r²SCAN run on Cs3RbTe2O8 (space group P-3m1) finished: volume = 23.2 Å³ per atom
r²SCAN run on Sr2Ir4AlSi3 (space group P-4m2) finished: bulk modulus = 146 GPa
r2SCAN+U run on AgNiPuO6 (space group P-31c) finished: states at the Fermi level = 0.13 per eV per atom
r2SCAN+U+rVV10 run on HfVBr6 (space group P-31m, no. 162) finished: formation energy = -1.42 eV per atom
r2SCAN+rVV10 shifted to the HSE06 gap run on Cs4H2S (space group I-42d, no. 122) finished: refractive index at long wavelengths = 1.83, electronic permittivity = 3.37, refractive index at 589 nm = 1.91, birefringence at long wavelengths = 0.039, birefringence at 589 nm = 0.053, Abbe number = 15
r2SCAN+rVV10 run on K2CdCl3F (space group Immm) finished: electron mass (along b) = 0.39 m_e, electron mass (along a) = 0.52 m_e, electron mass (along c) = 0.59 m_e
r²SCAN run on SmRh3 (space group P63/mmc, no. 194) finished: colour CIELAB (L*) = 85, colour CIELAB (a*) = 0.00, colour CIELAB (b*) = 6, colour CIELAB (C*) = 6
r²SCAN run on Rb2KHgF6 (space group P-1, no. 2) finished: quadrupole coupling size (K) = 2.36 MHz, highest NQR line (K) = 1.25 MHz
r²SCAN run on Nd2Pd2O7 (space group Fd-3m, no. 227) finished: distance to the next valence band = 0.00 eV
r²SCAN run on CaPdAl (space group Pbcm) finished: quadrupole coupling size (Al) = 7.79 MHz, highest NQR line (Al) = 2.25 MHz
r²SCAN run on La2Cu3Si5 (space group Ibam) finished: electrons per atom (filled shells, La 5d) = 2.4, band centre from the Fermi level (filled shells, La 5d) = -3.46 eV, electrons per atom (filled shells, La 4f) = 0.2, band centre from the Fermi level (filled shells, La 4f) = -2.06 eV, electrons per atom (filled shells, Cu 3d) = 9.7, band centre from the Fermi level (filled shells, Cu 3d) = -4.16 eV
r²SCAN run on Rb8Au2HgO (space group P-1, no. 2) finished: formation energy = -0.38 eV per atom
r²SCAN run on Ca8Mg2Pd (space group C2/m, no. 12) finished: resistivity times mean free path along worst axis = 21.5 ×10⁻¹⁶ Ω m²
r²SCAN run on LuIr3B2 (space group P6/mmm, no. 191) finished: mean Bader charge (Lu) = 1.79 e, mean Bader charge (Ir) = -0.64 e, mean Bader charge (B) = 0.06 e
r²SCAN run on Pd7SnGe2 (space group I4/mmm, no. 139) finished: field gradient Vzz (Sn) = -2.55 ×10²¹ V/m², field gradient's asymmetry (Sn) = 0.00, field gradient Vzz (Ge) = -1.26 ×10²¹ V/m², field gradient's asymmetry (Ge) = 0.00, quadrupole coupling size (Ge) = 5.97 MHz, highest NQR line (Ge) = 0.994 MHz
r²SCAN run on CuZn15 (space group P-6m2) finished: interband ε2 (0.5 eV) = 44, interband ε2 (0.75 eV) = 21, interband ε2 (1 eV) = 22, interband ε2 (1.25 eV) = 25, interband ε2 (1.5 eV) = 57, interband ε2 (2 eV) = 52